DFT results

1. amorphous Si2N2O with 1.7 NH2, 3.4 OH and 3.4 NH per nm², after adsorbing 3.4 HF per nm², A = 1.18 nm² per surface cell: r2SCAN+rVV10 (remark: a rebuilt layer, which a real surface needn't reach; one patch of a glass that a learned potential made; the starting surface has a lower form) mean net atomic charge (Bader) of added F with 1 Si neighbors -0.88 e, mean F-Si bond length for added F bonded to 1 Si 1.597 Å
2. initially bare β-Si3N4(10-10), after adsorbing 4.5 HBr per nm², 1.32 nm² cell: r2SCAN+rVV10 (remark: a rebuilt layer, which a real surface needn't reach) mean net atomic charge (Bader) of added H with 1 N neighbors 0.41 e, mean H-N bond length for added H bonded to 1 N 1.012 Å
3. (0001) surface of AlN, three quarters of its topmost aluminum atoms capped by OH and the remainder by H2O, following adsorption of 1.0 HF per square nanometer, A = 1.00 nm² per surface cell: r2SCAN+rVV10 (remark: a rebuilt layer, which a real surface needn't reach; the polar slab has an unscreened field; the starting surface has a lower form) mean net atomic charge (Bader) of added H with 1 N neighbors 0.32 e, mean H-N bond length for added H bonded to 1 N 1.015 Å
4. initially bare Ag(111), after adsorbing 13.9 F per nm², 0.86 nm² cell: r2SCAN+rVV10 (remark: a rebuilt layer, which a real surface needn't reach) mean net atomic charge (Bader) of added F with 4 Ag neighbors -0.73 e, mean F-Ag bond length for added F bonded to 4 Ag 2.386 Å
5. bare Ru(10-10) following fluorine adsorption, 4.4 × 10¹⁴ cm⁻² F added, A = 0.92 nm² per surface cell: r2SCAN+rVV10 (remark: its electronic state is in doubt; r2SCAN+rVV10's magnetism here may be an artefact) mean net atomic charge (Bader) of added F with 2 Ru neighbors -0.64 e, mean F-Ru bond length for added F bonded to 2 Ru 2.096 Å
6. (001) surface of anatase TiO2, initially clean, following adsorption of 3.1 HCl nm⁻², A = 1.28 nm² per surface cell: r2SCAN+rVV10 (remark: a rebuilt layer, which a real surface needn't reach; the starting surface has a lower form) mean net atomic charge (Bader) of added Cl with 1 Ti neighbors -0.60 e, mean Cl-Ti bond length for added Cl bonded to 1 Ti 2.303 Å
7. initially bare rutile GeO2(110), after replacing 0.9 O per nm² by 2 Cl each, 1.07 nm² cell: r2SCAN+rVV10 (remark: sensitive to the slab's thickness) mean net atomic charge (Bader) of added Cl with 1 Ge neighbors -0.54 e, mean Cl-Ge bond length for added Cl bonded to 1 Ge 2.162 Å
8. HBr/a-Al2O3 (coverage 2.7 nm⁻², clean starting surface), A = 1.11 nm² per surface cell: r2SCAN+rVV10 (remark: a rebuilt layer, which a real surface needn't reach; one patch of a glass that a learned potential made) mean net atomic charge (Bader) of added Br with 1 Al neighbors -0.79 e, mean Br-Al bond length for added Br bonded to 1 Al 2.338 Å